{"compound": "Co2P3O10", "space_group": "C2/c", "method": "r2SCAN+U", "mean Bader charge on cobalt atoms [e]": 1.66, "mean Bader charge on phosphorus atoms [e]": 3.89, "mean Bader charge on oxygen atoms [e]": -1.50}
{"compound": "MgBiFrTe3", "space_group": "P2_1/m", "method": "r2SCAN+rVV10", "principal component of the electric field gradient at the francium site [×10²¹ V/m²]": -9.13, "asymmetry parameter η of the Fr EFG tensor": 0.82, "principal component of the electric field gradient at the bismuth site [×10²¹ V/m²]": -8.90, "asymmetry parameter η of the Bi EFG tensor": 0.02, "absolute value of eQV_zz/h at the bismuth nucleus [MHz]": 90.8, "max. NQR freq. (Bi) [MHz]": 15.1}